Relaxed structures from a DFT study of interstitial Na near the interface of HfO2/SiO2 on Si(001) (model 2)

They can include metastable forms and reference structures, such as a clean host or a free molecule. Learned potentials proposed many of the starting structures, and made any amorphous part.

A periodic cell (H4Hf33NaO130Si122, net moment 1 μB), relaxed in r2SCAN:
290
Lattice="10.8885 0 0 0 10.8885 0 -0.2638 -0.329 39.0348" pbc="T T T"
O 7.942 7.97 0.154
O 2.74 8.051 0.217
O 2.672 2.549 0.337
Si 7.355 1.646 0.64
Si 1.651 6.883 0.61
Si 9.013 9.146 0.571
Si 8.978 3.432 0.73
Si 6.843 6.862 0.679
Si 3.835 9.168 0.745
Si 1.585 1.403 0.764
Si 3.735 3.692 0.823
Si 10.774 8.006 1.737
Si 5.465 2.511 1.862
Si 8.023 5.228 1.911
Si 10.772 2.51 1.957
Si 8.079 10.75 2.015
Si 2.612 5.301 2.074
Si 5.362 8.01 2.069
Si 2.672 10.702 2.052
Si 9.459 6.624 3.202
Si 4.095 1.186 3.317
Si 1.202 3.924 3.345
Si 6.693 3.904 3.326
Si 1.211 9.32 3.269
Si 9.505 1.133 3.38
Si 4.018 6.618 3.406
Si 6.694 9.418 3.385
Si 8.091 2.536 4.645
Si 2.661 2.56 4.622
Si 8.111 7.991 4.612
Si 5.358 5.242 4.721
Si 10.757 5.296 4.675
Si 2.596 7.994 4.653
Si 10.831 10.662 4.715
Si 5.349 10.734 4.757
Si 1.321 1.18 6.006
Si 9.419 3.907 6.029
Si 1.262 6.633 6.028
Si 6.745 6.635 6.008
Si 3.954 9.344 6.043
Si 9.441 9.321 6.048
Si 6.742 1.21 6.055
Si 3.983 3.897 6.059
Si 10.824 2.54 7.344
Si 5.375 2.556 7.403
Si 2.621 5.277 7.386
Si 8.073 5.274 7.384
Si 5.349 7.974 7.358
Si 10.806 7.974 7.399
Si 2.628 10.715 7.404
Si 8.081 10.708 7.386
Si 4.013 1.18 8.735
Si 9.455 1.193 8.724
Si 1.269 3.904 8.734
Si 9.437 6.618 8.747
Si 6.711 9.327 8.726
Si 6.727 3.93 8.772
Si 3.988 6.634 8.755
Si 1.266 9.345 8.762
Si 2.659 2.555 10.063
Si 8.137 2.58 10.102
Si 10.779 5.248 10.093
Si 5.347 5.279 10.121
Si 2.638 8.003 10.13
Si 8.074 7.975 10.092
Si 5.359 10.691 10.073
Si 10.756 10.684 10.092
Si 1.263 1.182 11.353
Si 6.761 1.166 11.37
Si 1.225 6.618 11.441
Si 4.007 3.89 11.469
Si 9.47 3.936 11.547
Si 6.728 6.633 11.481
Si 9.394 9.328 11.493
Si 4.018 9.372 11.492
Si 5.439 2.487 12.741
Si 2.583 10.767 12.748
Si 0.019 2.518 12.796
Si 2.597 5.265 12.769
Si 10.736 7.938 12.842
Si 5.422 8.032 12.849
Si 8.033 10.734 12.82
Si 8.043 5.286 12.908
Si 3.965 1.248 14.081
Si 9.49 1.174 14.1
Si 4.005 6.62 14.069
Si 1.255 9.353 14.083
Si 6.721 3.802 14.224
Si 1.367 3.852 14.225
Si 9.338 6.683 14.344
Si 6.664 9.477 14.31
Si 4.956 4.895 15.3
Si 2.814 8.164 15.34
Si 3.387 3.118 15.409
Si 10.523 4.922 15.371
Si 10.646 10.531 15.427
Si 8.371 2.646 15.522
Si 4.873 10.535 15.528
Si 8.281 8.458 15.684
O 9.417 3.842 15.908
O 3.869 9.289 15.908
O 9.524 9.471 16.029
H 0.409 0.282 16.607
O 2.111 7.44 16.628
H 5.259 5.247 16.72
O 0.388 5.351 16.739
O 8.046 1.877 16.937
O 5.058 0.385 16.993
O 3.797 2.711 16.989
O 7.572 8.31 17.191
Si 1.175 6.486 17.502
Si 4.646 1.679 17.89
O 0.037 7.419 18.187
Si 7.6 1.449 18.43
O 7.583 10.698 18.535
O 6.078 2.051 18.61
O 2.089 5.64 18.556
Si 7.573 9.087 18.612
O 3.584 1.487 19.142
O 3.893 7.417 19.099
O 4.144 9.95 19.422
O 6.321 8.533 19.526
O 8.858 8.555 19.483
O 8.636 2.027 19.555
Si 10.355 7.913 19.592
Si 3.05 6.177 19.715
Si 4.748 8.536 19.887
Si 3.635 0.338 20.239
O 4.139 5.138 20.27
O 0.558 8.8 20.327
O 9.998 6.592 20.537
O 10.477 3.774 20.606
O 6.749 5.812 20.744
Si 9.64 2.37 20.804
O 2.016 6.579 20.935
O 2.232 -0.112 20.979
O 10.72 1.121 20.995
Si 5.401 5.109 21.278
O 4.247 8.366 21.447
O 4.589 0.703 21.481
Hf 8.248 6.754 21.604
O 5.589 3.563 21.683
Hf 1.964 8.519 21.722
Hf 0.225 5.253 21.812
O 6.998 10.508 21.806
Si 1.008 0.546 21.931
O 8.787 2.415 22.201
O 9.097 8.689 22.297
Si 5.663 0.238 22.55
O 6.803 7.955 22.617
O 9.139 5.478 22.733
Si 7.669 9.352 22.732
O 0.686 10.026 22.726
O 5.063 5.748 22.802
O 1.625 1.618 22.93
O 0.566 7.354 22.991
O -0.041 3.796 23.138
O 2.044 5.02 23.141
O 6.029 1.507 23.514
O 2.903 8.198 23.543
Hf 5.386 3.583 23.615
Hf 4.907 7.742 23.613
O 5.32 9.983 23.682
Hf 9.083 3.319 23.924
Hf 10.399 8.842 24.031
Hf 1.597 3.208 24.142
O 7.994 9.963 24.202
O 3.676 2.836 24.338
O 7.182 3.998 24.296
Hf 1.965 6.556 24.475
O 8.97 7.699 24.976
O -0.148 2.411 25.222
O 3.816 6.553 25.194
Hf 6.642 0.409 25.272
O 8.248 1.861 25.286
O 6.14 7.534 25.273
O 0.666 5.228 25.393
O 0.034 10.242 25.443
O 0.67 7.827 25.639
O 5.218 4.394 25.884
O 9.092 4.489 25.931
Hf 9.98 6.34 26.137
O 5.823 1.97 26.226
O 2.027 3.318 26.17
Hf 9.794 0.836 26.307
Hf 3.921 2.771 26.429
Hf 7.168 3.615 26.416
Hf 7.544 8.578 26.384
O 5.671 10.054 26.468
O 8.191 10.515 26.611
Hf 5.177 6.325 26.759
Hf 0.21 3.712 27.038
O 3.091 8.813 27.246
Hf 1.186 9.415 27.157
O 3.337 0.997 27.294
O 8.989 7.585 27.48
O 6.845 5.251 27.554
O 9.729 2.323 27.707
O 6.318 7.795 27.818
O 0.078 0.063 27.904
O 10.696 5.548 27.894
Hf 4.477 10.16 28.152
O 7.254 2.822 28.337
O 3.865 3.536 28.341
O 3.845 6.235 28.273
O 0.755 8.012 28.501
O 1.102 2.754 28.566
O 6.468 10.156 29.093
Hf 2.895 1.923 29.191
O 2.335 10.047 29.241
Hf 9.936 7.121 29.299
Hf 2.728 7.745 29.297
O 4.605 0.869 29.474
Hf 10.523 1.389 29.46
Hf 7.167 4.523 29.532
Hf 6.605 1.295 29.59
O 8.62 0.787 29.69
O 4.477 8.631 29.651
O 8.877 5.449 29.776
Hf 6.431 8.162 29.835
Hf 4.133 4.821 30.015
O 5.939 6.071 30.013
O 8.568 8.45 30.08
O 5.646 3.233 30.281
O 1.513 1.268 30.512
O 2.718 6.064 30.554
O 2.904 3.307 30.839
O 10.517 10.478 30.823
O -0.16 6.449 31.023
O 10.491 2.851 31.07
O 1.822 8.239 31.13
Hf 1.646 10.205 31.204
Hf 8.541 10.308 31.246
O 7.841 3.824 31.404
O 6.978 1.141 31.538
Hf 9.706 4.726 31.595
O 6.785 9.175 31.686
Hf 1.389 2.743 32.043
O 3.419 10.369 32.073
O 4.969 4.793 32.163
Hf 6.148 2.921 32.309
Hf 1.541 6.546 32.291
O 0.796 4.597 32.512
O 5.306 7.497 32.725
O 1.183 0.743 32.93
O 4.671 1.676 32.894
Si 4.728 6.038 33.209
Si 6.192 8.782 33.152
O 8.862 10.368 33.231
Si 4.208 0.183 33.261
O 9.005 5.381 33.307
O 3.157 6.221 33.416
O 0.554 7.62 33.624
O 5.393 10.066 33.775
O 7.405 8.464 34.191
O 6.528 3.234 34.272
Si 1.708 0.945 34.449
O 1.608 2.638 34.393
O 5.631 5.748 34.511
O 3.221 0.4 34.582
Si 8.562 9.564 34.605
Si 9.255 5.154 34.877
O 10.2 3.822 35.027
Si 0.033 7.664 35.138
Si 6.402 4.533 35.229
O 9.908 8.939 35.265
Si 0.816 3.582 35.551
O 10.013 6.39 35.553
O 0.811 0.398 35.654
O 7.883 4.95 35.7
O 1.631 4.928 35.754
O 7.885 10.478 35.809
Na 6.045 1.375 35.857
O 1.338 7.554 36.128
O 5.481 4.185 36.512
Si 1.944 6.174 36.772
O 0.771 2.663 36.874
O 3.569 6.153 36.921
Si 0.28 1.12 37.028
O 9.564 1.069 37.079
Si 8.393 -0.023 37.323
Si 4.684 5.152 37.575
O 7.114 0.736 38.03
O 1.155 5.863 38.158
O 8.978 9.625 38.167
O 0.884 0.428 38.335
H 9.088 3.486 38.373
O 5.786 6.013 38.367
O 3.923 4.071 38.465
H 4.2 9.447 38.571

A periodic cell (H4Hf33NaO130Si122, net moment 1 μB), relaxed in r2SCAN:
290
Lattice="10.8885 0 0 0 10.8885 0 -0.2638 -0.329 39.0348" pbc="T T T"
O 7.94 7.963 0.145
O 2.744 8.051 0.2
O 2.668 2.543 0.323
Si 7.348 1.64 0.628
Si 1.654 6.883 0.588
Si 9.009 9.143 0.559
Si 8.973 3.426 0.721
Si 6.843 6.856 0.674
Si 3.836 9.168 0.733
Si 1.578 1.401 0.756
Si 3.738 3.681 0.805
Si 10.775 8.003 1.72
Si 5.463 2.505 1.857
Si 8.023 5.223 1.907
Si 10.769 2.51 1.95
Si 2.67 10.7 2.041
Si 8.078 10.748 2.003
Si 2.616 5.299 2.05
Si 5.362 8.009 2.059
Si 9.461 6.622 3.192
Si 4.093 1.182 3.31
Si 1.206 3.925 3.331
Si 6.691 3.901 3.32
Si 1.21 9.316 3.257
Si 9.502 1.131 3.371
Si 4.016 6.615 3.393
Si 6.694 9.416 3.376
Si 8.09 2.534 4.638
Si 2.66 2.56 4.612
Si 2.595 7.991 4.643
Si 8.113 7.989 4.602
Si 5.357 5.241 4.712
Si 10.761 5.296 4.665
Si 5.35 10.732 4.75
Si 10.831 10.66 4.705
Si 1.321 1.178 5.997
Si 6.742 1.208 6.049
Si 9.421 3.906 6.02
Si 1.263 6.632 6.022
Si 6.746 6.634 5.999
Si 3.954 9.341 6.035
Si 9.442 9.32 6.04
Si 3.982 3.895 6.051
Si 10.825 2.539 7.337
Si 5.376 2.556 7.396
Si 2.622 5.277 7.38
Si 8.075 5.274 7.376
Si 5.351 7.972 7.352
Si 10.807 7.974 7.393
Si 2.629 10.714 7.395
Si 8.082 10.706 7.38
Si 4.014 1.179 8.729
Si 9.457 1.192 8.718
Si 1.271 3.902 8.728
Si 9.438 6.618 8.741
Si 6.712 9.326 8.721
Si 6.729 3.93 8.766
Si 3.99 6.633 8.75
Si 1.267 9.345 8.756
Si 2.661 2.554 10.059
Si 8.138 2.58 10.098
Si 10.781 5.248 10.088
Si 5.351 5.28 10.118
Si 2.639 8.003 10.125
Si 8.076 7.975 10.088
Si 5.361 10.691 10.069
Si 10.759 10.684 10.088
Si 1.266 1.182 11.351
Si 6.763 1.166 11.367
Si 1.227 6.618 11.437
Si 4.011 3.889 11.466
Si 9.473 3.936 11.543
Si 6.731 6.634 11.48
Si 9.397 9.329 11.491
Si 4.02 9.372 11.489
Si 5.442 2.488 12.74
Si 2.587 10.767 12.747
Si 0.022 2.519 12.794
Si 2.6 5.266 12.767
Si 10.74 7.938 12.841
Si 5.424 8.033 12.848
Si 8.035 10.736 12.818
Si 8.048 5.287 12.907
Si 3.969 1.248 14.081
Si 9.492 1.176 14.099
Si 4.006 6.621 14.07
Si 1.259 9.353 14.082
Si 6.725 3.803 14.223
Si 1.371 3.853 14.223
Si 9.343 6.685 14.346
Si 6.666 9.479 14.309
Si 4.959 4.894 15.3
Si 2.816 8.164 15.343
Si 3.389 3.117 15.41
Si 10.532 4.925 15.375
Si 10.65 10.533 15.425
Si 8.377 2.65 15.523
Si 4.875 10.537 15.531
Si 8.283 8.461 15.684
O 9.424 3.846 15.909
O 3.871 9.29 15.908
O 9.528 9.473 16.027
H 0.413 0.284 16.604
O 2.113 7.445 16.634
H 5.262 5.247 16.72
O 0.405 5.349 16.741
O 8.052 1.883 16.94
O 5.056 0.387 16.997
O 3.794 2.71 16.992
O 7.572 8.317 17.189
Si 1.183 6.487 17.511
Si 4.648 1.682 17.895
O 0.04 7.409 18.2
Si 7.604 1.456 18.432
O 7.582 10.706 18.535
O 6.081 2.058 18.61
O 2.1 5.651 18.57
Si 7.58 9.094 18.611
O 3.884 7.446 19.123
O 3.592 1.497 19.155
O 4.177 9.97 19.45
O 6.334 8.529 19.529
O 8.876 8.578 19.469
O 8.638 2.037 19.559
Si 10.358 7.917 19.6
Si 3.052 6.196 19.732
Si 4.765 8.548 19.909
Si 3.642 0.352 20.257
O 4.149 5.165 20.286
O 0.569 8.799 20.332
O 10.479 3.796 20.607
O 9.993 6.601 20.553
Si 9.643 2.391 20.807
O 6.76 5.821 20.769
O 2.233 -0.104 20.982
O 10.723 1.142 21
O 2.016 6.587 20.955
Si 5.406 5.124 21.298
O 4.576 0.721 21.515
O 4.272 8.376 21.472
Hf 8.258 6.751 21.642
O 5.581 3.577 21.698
Hf 1.959 8.533 21.743
Hf 0.24 5.265 21.82
O 6.99 10.508 21.762
Si 1.011 0.561 21.934
O 8.79 2.445 22.203
O 9.116 8.681 22.266
Si 5.688 0.257 22.545
O 6.828 7.981 22.647
Si 7.704 9.382 22.697
O 0.681 10.043 22.728
O 9.16 5.481 22.772
O 5.076 5.767 22.82
O 1.636 1.627 22.933
O 0.569 7.383 23.013
O -0.018 3.794 23.13
O 2.055 5.042 23.161
O 6.077 1.524 23.499
Hf 5.398 3.568 23.631
Hf 4.925 7.742 23.626
O 2.923 8.218 23.561
O 5.385 10.016 23.709
Hf 9.101 3.348 23.926
Hf 10.376 8.882 24.047
Hf 1.62 3.22 24.145
O 8.112 10.057 24.116
O 3.688 2.811 24.34
O 7.191 4.014 24.306
Hf 1.965 6.581 24.491
O 8.96 7.743 25.01
Hf 6.678 0.396 25.25
O -0.127 2.434 25.231
O 3.825 6.554 25.2
O 8.263 1.878 25.286
O 6.154 7.519 25.299
O 0.662 5.255 25.4
O 0.072 10.278 25.441
O 0.668 7.858 25.664
O 5.22 4.359 25.9
O 9.103 4.503 25.944
Hf 9.973 6.359 26.147
O 5.841 1.94 26.216
O 2.052 3.353 26.17
Hf 9.806 0.852 26.296
Hf 3.919 2.71 26.445
Hf 7.179 3.599 26.418
Hf 7.504 8.568 26.459
O 5.714 10.021 26.465
O 8.212 10.5 26.577
Hf 5.177 6.282 26.76
Hf 0.23 3.73 27.04
O 3.315 0.911 27.217
Hf 1.204 9.451 27.156
O 3.087 8.758 27.308
O 8.969 7.575 27.511
O 6.86 5.238 27.556
O 9.73 2.343 27.7
O 0.056 0.065 27.904
O -0.165 5.578 27.903
O 6.267 7.766 27.866
Hf 4.51 10.106 28.15
O 7.263 2.812 28.341
O 3.827 6.135 28.252
O 3.849 3.406 28.363
O 1.115 2.716 28.545
O 0.765 8.08 28.539
O 6.463 10.093 29.117
Hf 2.829 1.735 29.17
O 2.38 10.273 29.222
Hf 9.933 7.138 29.308
Hf 2.739 7.631 29.254
O 4.65 0.864 29.386
Hf 10.487 1.394 29.451
Hf 7.168 4.511 29.541
O 8.615 0.73 29.647
Hf 6.619 1.277 29.574
O 4.427 8.59 29.667
O 8.875 5.459 29.777
Hf 6.381 8.107 29.905
Hf 4.102 4.68 30.013
O 5.894 6.006 30.015
O 8.52 8.4 30.114
O 5.673 3.183 30.297
O 1.412 1.267 30.537
O 2.688 5.969 30.518
O 10.505 10.41 30.805
O 2.914 3.177 30.859
O -0.157 6.478 31.028
O 10.452 2.868 31.056
O 1.905 8.233 31.083
Hf 1.639 10.201 31.188
Hf 8.529 10.278 31.235
O 7.847 3.84 31.42
O 7.02 1.127 31.517
Hf 9.706 4.749 31.594
O 6.75 9.21 31.697
Hf 1.349 2.723 32.041
O 3.416 10.49 32.027
O 4.949 4.701 32.18
Hf 6.192 2.884 32.328
Hf 1.561 6.551 32.262
O 0.805 4.603 32.491
O 5.409 7.395 32.602
O 1.13 0.712 32.926
O 4.838 1.59 33.081
Si 6.19 8.718 33.143
Si 4.751 5.993 33.168
O 8.857 10.35 33.218
Si 4.208 0.133 33.304
O 9.012 5.417 33.305
O 3.192 6.255 33.37
O 0.596 7.649 33.597
O 5.275 9.888 33.803
O 7.415 8.434 34.175
O 6.622 3.286 34.263
Si 1.664 0.916 34.44
O 1.582 2.614 34.379
O 5.628 5.76 34.5
O 3.165 0.351 34.578
Si 8.564 9.547 34.592
Si 9.271 5.183 34.87
O 10.192 3.832 35.014
Si 0.071 7.678 35.113
Si 6.439 4.573 35.22
O 9.921 8.933 35.244
Si 0.807 3.576 35.537
O 10.069 6.396 35.534
O 0.767 0.39 35.653
O 1.642 4.913 35.734
O 7.901 5.031 35.711
O 7.881 10.459 35.792
Na 6.021 1.52 35.875
O 1.378 7.554 36.1
O 5.514 4.181 36.493
Si 1.958 6.164 36.749
O 0.751 2.661 36.863
O 3.582 6.129 36.906
Si 0.251 1.121 37.025
O 9.534 1.075 37.077
Si 8.37 -0.029 37.308
Si 4.698 5.132 37.562
O 7.092 0.731 38.016
O 1.161 5.865 38.134
O 8.963 9.623 38.154
O 0.86 0.431 38.33
H 9.083 3.489 38.366
O 3.942 4.034 38.436
O 5.788 5.996 38.365
H 4.205 9.449 38.562

A periodic cell (H4Hf33NaO130Si122, charge +1), relaxed in r2SCAN:
290
Lattice="10.8885 0 0 0 10.8885 0 -0.2638 -0.329 39.0348" pbc="T T T"
O 7.935 7.97 0.155
O 2.733 8.061 0.21
O 2.657 2.554 0.328
Si 9.005 9.155 0.537
Si 7.336 1.639 0.598
Si 1.644 6.887 0.567
Si 1.564 1.409 0.733
Si 8.967 3.437 0.692
Si 6.832 6.86 0.657
Si 3.832 9.179 0.716
Si 3.73 3.698 0.778
Si 10.767 8.011 1.709
Si 5.449 2.517 1.838
Si 10.757 2.524 1.938
Si 8.02 5.228 1.892
Si 2.608 5.307 2.039
Si 2.661 10.711 2.026
Si 8.072 10.754 1.994
Si 5.355 8.018 2.051
Si 9.454 6.63 3.181
Si 1.204 9.325 3.244
Si 4.081 1.192 3.296
Si 1.196 3.936 3.319
Si 6.685 3.908 3.305
Si 9.496 1.139 3.36
Si 4.01 6.62 3.381
Si 6.684 9.427 3.366
Si 8.083 2.542 4.644
Si 2.65 2.568 4.614
Si 2.59 7.997 4.644
Si 8.101 7.999 4.604
Si 5.351 5.243 4.709
Si 10.753 5.305 4.662
Si 5.339 10.743 4.744
Si 10.822 10.668 4.702
Si 1.309 1.184 5.997
Si 6.729 1.213 6.05
Si 9.416 3.918 6.02
Si 1.253 6.639 6.022
Si 6.735 6.639 5.998
Si 9.433 9.331 6.04
Si 3.948 9.352 6.033
Si 3.974 3.904 6.052
Si 10.815 2.547 7.346
Si 5.366 2.564 7.407
Si 2.613 5.285 7.39
Si 8.066 5.281 7.385
Si 5.341 7.982 7.36
Si 10.797 7.982 7.401
Si 2.621 10.721 7.403
Si 8.072 10.715 7.39
Si 4.004 1.186 8.738
Si 9.447 1.2 8.728
Si 1.26 3.911 8.737
Si 6.702 9.336 8.731
Si 6.719 3.94 8.775
Si 3.982 6.642 8.759
Si 9.428 6.625 8.751
Si 1.257 9.355 8.765
Si 2.651 2.562 10.074
Si 8.127 2.589 10.113
Si 5.343 5.29 10.132
Si 10.772 5.256 10.102
Si 2.629 8.011 10.14
Si 8.066 7.983 10.105
Si 5.351 10.699 10.085
Si 10.749 10.693 10.102
Si 1.256 1.189 11.365
Si 6.751 1.175 11.383
Si 4.002 3.9 11.478
Si 1.218 6.625 11.453
Si 6.721 6.642 11.497
Si 9.388 9.338 11.505
Si 4.01 9.379 11.504
Si 9.462 3.945 11.556
Si 0.01 2.525 12.81
Si 5.431 2.499 12.759
Si 2.592 5.275 12.787
Si 8.025 10.745 12.837
Si 2.578 10.776 12.764
Si 8.039 5.297 12.928
Si 10.731 7.946 12.861
Si 5.413 8.041 12.87
Si 9.481 1.187 14.117
Si 3.958 1.259 14.097
Si 3.995 6.63 14.092
Si 1.25 9.364 14.098
Si 6.713 3.815 14.242
Si 1.358 3.86 14.237
Si 6.656 9.49 14.327
Si 9.334 6.695 14.366
Si 4.947 4.904 15.322
Si 3.376 3.126 15.433
Si 10.525 4.934 15.393
Si 2.8 8.173 15.368
Si 10.642 10.545 15.444
Si 8.364 2.66 15.544
Si 4.864 10.549 15.552
Si 8.271 8.472 15.705
O 9.411 3.858 15.914
O 3.862 9.3 15.914
O 9.52 9.48 16.03
H 0.406 0.296 16.619
O 2.086 7.462 16.649
O 0.418 5.346 16.744
H 5.249 5.255 16.74
O 8.036 1.89 16.948
O 5.039 0.405 17.007
O 3.779 2.72 17.005
O 7.554 8.328 17.196
Si 1.173 6.489 17.535
Si 4.634 1.694 17.919
O 0.014 7.387 18.216
Si 7.591 1.465 18.449
O 7.553 10.716 18.532
O 6.07 2.076 18.616
O 2.108 5.654 18.573
Si 7.568 9.104 18.626
O 3.867 7.468 19.126
O 3.577 1.507 19.169
O 6.326 8.527 19.535
O 8.881 8.612 19.456
O 4.187 9.989 19.456
O 8.632 2.042 19.561
Si 10.341 7.919 19.617
Si 3.051 6.208 19.742
Si 4.757 8.56 19.919
Si 3.632 0.358 20.271
O 4.159 5.184 20.282
O 0.567 8.794 20.329
O 10.462 3.814 20.599
O 9.965 6.61 20.575
Si 9.636 2.406 20.814
O 6.769 5.82 20.787
O 2.22 -0.105 20.98
O 10.718 1.159 21.007
O 2.008 6.587 20.959
Si 5.406 5.132 21.306
O 4.56 0.73 21.53
O 4.262 8.385 21.478
O 5.568 3.582 21.698
Hf 8.252 6.737 21.695
Hf 0.239 5.266 21.831
Hf 1.947 8.536 21.754
O 6.972 10.506 21.75
Si 1.003 0.565 21.938
O 8.774 2.46 22.202
O 9.106 8.676 22.257
Si 5.682 0.26 22.549
O 6.822 7.988 22.663
Si 7.7 9.39 22.689
O 0.665 10.044 22.724
O 9.173 5.468 22.816
O 5.073 5.776 22.825
O 1.644 1.617 22.94
O 0.559 7.388 23.016
O -0.009 3.766 23.107
O 2.046 5.047 23.165
O 6.081 1.527 23.496
Hf 5.396 3.562 23.633
Hf 4.917 7.744 23.637
O 2.914 8.223 23.569
O 5.388 10.022 23.717
Hf 9.105 3.358 23.928
Hf 1.622 3.217 24.143
Hf 10.359 8.893 24.051
O 8.132 10.082 24.093
O 3.686 2.803 24.339
O 7.189 4.017 24.305
Hf 1.954 6.587 24.498
O 8.943 7.753 25.013
Hf 6.682 0.396 25.246
O -0.127 2.441 25.231
O 3.815 6.554 25.203
O 8.261 1.884 25.285
O 6.146 7.516 25.308
O 0.642 5.26 25.393
O 0.073 10.286 25.439
O 0.654 7.863 25.668
O 5.213 4.354 25.898
O 9.095 4.503 25.948
Hf 9.957 6.364 26.144
O 5.838 1.935 26.214
O 2.052 3.369 26.167
Hf 9.803 0.857 26.29
Hf 3.913 2.701 26.442
Hf 7.174 3.598 26.415
Hf 7.485 8.568 26.476
O 5.715 10.018 26.466
O 8.212 10.497 26.567
Hf 5.166 6.274 26.761
Hf 0.227 3.737 27.036
O 3.3 0.902 27.207
Hf 1.199 9.454 27.155
O 3.08 8.75 27.311
O 8.956 7.575 27.517
O 6.853 5.235 27.557
O 9.726 2.348 27.695
O 0.048 0.066 27.902
O -0.172 5.586 27.901
O 6.246 7.76 27.877
Hf 4.507 10.096 28.145
O 7.261 2.81 28.339
O 3.814 6.124 28.253
O 3.842 3.395 28.362
O 1.112 2.719 28.538
O 0.759 8.086 28.545
O 6.46 10.081 29.118
Hf 2.817 1.721 29.162
O 2.372 10.282 29.218
Hf 9.927 7.137 29.305
Hf 2.73 7.62 29.25
O 4.646 0.86 29.368
Hf 10.475 1.4 29.438
Hf 7.16 4.509 29.535
O 8.608 0.72 29.638
Hf 6.612 1.271 29.56
O 4.413 8.587 29.671
O 8.867 5.457 29.779
Hf 6.362 8.096 29.915
Hf 4.09 4.668 30.006
O 5.878 5.993 30.015
O 8.504 8.388 30.121
O 5.667 3.176 30.292
O 1.39 1.266 30.526
O 2.675 5.958 30.517
O 10.498 10.391 30.8
O 2.911 3.16 30.863
O 10.438 2.877 31.045
O -0.161 6.481 31.028
O 1.916 8.235 31.09
Hf 1.63 10.201 31.176
Hf 8.522 10.265 31.215
O 7.836 3.846 31.428
O 7.009 1.128 31.503
Hf 9.697 4.755 31.594
O 6.732 9.219 31.698
Hf 1.332 2.721 32.028
O 3.417 10.55 31.998
O 4.932 4.682 32.181
Hf 6.194 2.882 32.314
Hf 1.558 6.549 32.257
O 0.796 4.601 32.493
O 5.415 7.374 32.571
O 1.106 0.712 32.916
Si 6.176 8.7 33.133
O 4.917 1.548 33.185
Si 4.746 5.982 33.157
O 8.844 10.35 33.208
Si 4.201 0.119 33.306
O 9.007 5.427 33.308
O 3.19 6.259 33.37
O 0.587 7.651 33.593
O 5.233 9.84 33.809
O 6.646 3.302 34.246
O 7.402 8.429 34.171
Si 1.645 0.909 34.425
O 1.575 2.608 34.376
O 5.63 5.764 34.489
O 3.137 0.328 34.566
Si 8.554 9.54 34.572
Si 9.265 5.187 34.87
O 10.185 3.834 35.015
Si 0.059 7.681 35.103
Si 6.443 4.578 35.211
O 9.904 8.932 35.243
Na 6.064 1.346 35.499
Si 0.802 3.575 35.525
O 10.069 6.396 35.541
O 0.744 0.39 35.642
O 1.642 4.911 35.728
O 7.899 5.04 35.72
O 7.869 10.466 35.774
O 1.366 7.565 36.096
O 5.508 4.205 36.483
Si 1.949 6.172 36.726
O 0.744 2.665 36.859
O 3.571 6.154 36.899
Si 0.238 1.128 37.006
O 9.521 1.084 37.081
Si 8.359 -0.024 37.285
Si 4.688 5.149 37.533
O 7.086 0.718 38.019
O 1.158 5.871 38.122
O 8.953 9.626 38.136
O 0.846 0.437 38.319
H 9.073 3.497 38.338
O 3.926 4.061 38.422
O 5.77 6.013 38.36
H 4.199 9.454 38.545
